First-principles data

Calculations on a surface Ti atom (bonded to 5 O, and to S of the adsorbate; 0.7 Å below the adsorbate-free surface's top heavy atom) beside intact adsorbed EtSH on clean anatase TiO₂(101) surface (surface concentration Γ = 0.86 nm⁻²) with HSE06 ΔSCF on r²SCAN+rVV10 geometries (remark: its lab check passed, but had no case like this; its calibration, in a metal, may not carry over; less sure for a transition metal in a compound) yield an EB(Ti 2p3/2) (adsorbate-free surface E_vac = 0, calibrated to one experimental line) of 463.52 eV.

With BEEF-vdW on rev-vdW-DF2 geometries, we obtain for an ordered monolayer of the thiol C10H5F17S (R-SH → RS* + H*, R = 1H,1H,2H,2H-perfluorodecyl, H* on a surface anion) on clean β-Ga₂O₃ (010) surface (surface density 2.91 molecules per nm², 2 in each cell) (remark: this kind of calculation missed its lab check; such changes were mostly too negative) a Φ_coated − Φ_uncoated (step in E_vac at zero band bending) of 0.04 eV.

With HSE06, we obtain for Cl substituting for O (Cl_O) in cuprite cuprous oxide (total spin moment of 0 μB in the +1 charge state and 1 μB in the 0 charge state) (remark: it has rearranged away from the named sites; one charge is never the lowest (negative U); one vibration describes it poorly; such barriers missed their lab check, and real ones can be far lower) a classical activation energy for hole capture at charge 0, from the CC diagram of 0.41 eV.

With ωB97M-V//ωB97X-D3(BJ), we obtain for the reactant complex of the gas-phase protolysis InCl3 + (CH3)3CNH2 → In((CH3)3CNH)Cl2 + HCl (singlet) (remark: not checked against measurements) a ΔH_298 with respect to the isolated reactants of -143.1 kJ/mol.

With PBEsol on r²SCAN geometries, we obtain for Os substituting for Al (Os_Al) in titanium trialuminide (TiAl₃) (I4/mmm) (lowest-energy inequivalent site, rich limits bounded by the elemental phases or spontaneous vacancy formation, competing compounds not considered) (remark: not checked against measurements) a heat of solution of bulk osmium at the Ti-rich limit of 0.05 eV and a heat of solution of bulk osmium at the Al-rich limit of 0.59 eV.

With rev-vdW-DF2, we obtain for the band of the bend of OH bonded to Hf and Si (one mode per cell) at the reacting site after the step Ge-O-H* + HfCl4 → Ge-O-HfCl3* + HCl (earlier: GeCl4 binds at O-H and loses Cl as HCl, then H2O replaces the grafted group's Cl with OH, releasing HCl (three times)) on low-cristobalite SiO₂(101) (single-silanol coverage: 4.9 nm⁻²) (computational cell 1.6 nm² in area) (remark: not checked against measurements; the product may have lower forms) an out-of-plane IR intensity per cell of 80 km/mol.

With HSE06 on r²SCAN geometries, we obtain for a Zn atom (bonded to 4 O; 3.63 Å from the defect) at an O vacancy (charge 0; the missing O was bonded to 1 Ga and 2 Zn; nearest metals Ga at 1.5 Å, Zn at 1.5 Å, Zn at 1.9 Å, Ga at 3.0 Å and Zn at 3.3 Å) in amorphous gallium zinc oxide with an atomic Ga:Zn ratio of 1:2 (remark: such values missed their lab check; a learned potential made the glass) a nuclear quadrupole coupling constant C_Q of ⁶⁷Zn of 26.0 MHz.

Calculations on an O atom (bonded to C, and to Zn of the surface; O-C 1.17 Å, O-surface Zn 2.27 Å) of intact adsorbed Mo(CO)6 on hydroxylated wurtzite ZnO(0001), with 5.6 bridging OH per nm² (coverage 0.92 per nm²) with r²SCAN ΔSCF on r²SCAN+rVV10 geometries (remark: its lab check passed, but had no case like this; the slab has an unscreened polarization field; a bond of the surface opens) yield a core-hole screening contribution to the O 1s BE shift relative to the substrate signal of 0.43 eV.